Computed values

Mg2ZrGeN4 in Cm by PBEsol → volume 15.2 Å³/atom
columbite titanium dioxide, (100) plane strained biaxially by +2%, remaining dimensions unchanged by rigid-ion Morse (force field) → energy relative to the unstrained cell 13.17 meV/atom, mean in-plane stress, positive in tension 9.680 GPa
Ge4S2SeTe in Pm, (001) plane strained biaxially by +2%, remaining dimensions unchanged by HSE06@PBE → calculated smallest direct gap 0.715 eV
zinc tetraphosphide (ZnP4) in P41212, uniaxially strained by +2.4% along [100] by PBEsol (remark: doubtful) → mean electron effective mass 0.54 m_e